- NiCu2SiO5 in C2/m, No. 12: r²SCAN+U lowest optical phonon frequency ω_opt(Γ) 107 cm^-1